DFT results

Crystal; Space group; System; Method; Calculated direct gap Eg,dir [eV]
CS2; Cmce; at 4 GPa; rVV10; 2.009